{"formula": "TaRe4N3", "sg": "P-6m2", "xc": "r²SCAN", "density [g/cm³]": 17.82, "energy above competing phases [meV/atom]": 137, "cohesive energy [eV/atom]": 6.92, "states at Fermi level [per eV per atom]": 0.28}
{"formula": "ScZr2N", "sg": "Cmmm", "xc": "r²SCAN", "density [g/cm³]": 5.48, "cohesive energy [eV/atom]": 6.03, "states at Fermi level [per eV per atom]": 0.701}
{"formula": "Ni9Sc2O12", "sg": "C2/m", "xc": "r²SCAN+U", "density [g/cm³]": 5.97}
{"formula": "LaCu2Si", "sg": "P63/mmc", "xc": "r²SCAN", "density [g/cm³]": 6.56, "energy above competing phases [meV/atom]": 83, "cohesive energy [eV/atom]": 4.52, "states at Fermi level [per eV per atom]": 0.38}
{"formula": "YSc3C3", "sg": "P213", "xc": "r²SCAN+rVV10", "density [g/cm³]": 4.29, "cohesive energy [eV/atom]": 6.30}
{"formula": "Ru9Zn7Sb8", "sg": "Fm-3m", "xc": "r²SCAN", "density [g/cm³]": 9.22, "energy above competing phases [meV/atom]": -13, "cohesive energy [eV/atom]": 3.86, "states at Fermi level [per eV per atom]": 0.38}
{"formula": "RuIr2Al2Si", "sg": "P4mm", "xc": "PBEsol", "density [g/cm³]": 12.03, "energy above competing phases [meV/atom]": 54, "states at Fermi level [per eV per atom]": 0.26}
{"formula": "Li3BaCaPN4", "sg": "P21", "xc": "r²SCAN", "density [g/cm³]": 3.59, "energy above competing phases [meV/atom]": 15, "cohesive energy [eV/atom]": 4.10}
{"formula": "CdSc2Ga4TiO12", "sg": "P-1", "xc": "r²SCAN", "density [g/cm³]": 5.07, "energy above competing phases [meV/atom]": 31, "cohesive energy [eV/atom]": 5.58}
{"formula": "chalcopyrite magnesium germanium arsenide", "xc": "r²SCAN", "density [g/cm³]": 4.16, "energy above competing phases [meV/atom]": 8, "cohesive energy [eV/atom]": 3.19}
{"formula": "Ti3Hg4B4", "sg": "P-3m1", "xc": "r²SCAN+rVV10", "density [g/cm³]": 10.78, "cohesive energy [eV/atom]": 4.51, "states at Fermi level [per eV per atom]": 0.388}
{"formula": "NaTa12Nb4W5TeSe", "sg": "P4mm", "xc": "r²SCAN", "density [g/cm³]": 14.19, "energy above competing phases [meV/atom]": 55, "cohesive energy [eV/atom]": 7.12, "states at Fermi level [per eV per atom]": 0.84}